First-principles data

calcium difluoride (CaF2) [No. 225] by PBE → computed band gap 7.11 eV [experiment: band gap = 12.0 eV (approximate value)]